Computed values

r²SCAN predicts that cubic La3SbN (space group Pm-3m) has a volume of 26.2 Å3/atom. HSE gives tetragonal ordered CaGe0.5Si0.5N2 (space group I-4) a calculated min. direct gap of 5.05 eV, a ρ of 3.92 g/cm³ and a formation energy ΔE_cp relative to the most competing phases of 17 meV per atom. r2SCAN+rVV10 predicts that trigonal ZnAlSe2 (space group P-3m1) has an elastic shear modulus of 20 GPa and an elastic modulus of 51 GPa. r²SCAN gives tetragonal Sc4ON3 (space group P4/mmm) a formation enthalpy of -2.49 eV per atom. r²SCAN predicts that Na23Ag(CN2)12 (space group Cm) has a magnetic moment of 0.00 μB/atom. r²SCAN predicts that the (01-11) surface of K7AgV8Te8O48 (space group P-3) has a surface energy per unit area of 0.43 J m-2. r²SCAN predicts that the (001) facet of kusachiite (Bi2CuO4) has a surface energy per unit area of 0.47 J m-2. r²SCAN gives orthorhombic Cs2Ir2PtGe3 (space group Cmcm) an elastic shear modulus of 15 GPa and an elastic modulus of 40 GPa. r²SCAN gives Hf7Ta9N24 (space group R-3) a ρ of 11.06 g/cm³, a cohesive energy (E_coh) of 7.31 eV per atom and a DOS at E_F of 0.129 per eV per atom. r²SCAN gives triclinic Li2GdScNb20O32 (space group P1) a volume of 13.0 Å3/atom. HSE gives hexagonal Ca6NiCu5As6 (space group P-62m) a volume of 20.3 Å3/atom. r²SCAN gives orthorhombic Sr2TaO4Cl (space group Pbcm) a ρ of 4.99 g/cm³, a formation energy ΔE_cp relative to the most competing phases of 49 meV per atom and a cohesive energy (E_coh) of 6.21 eV per atom.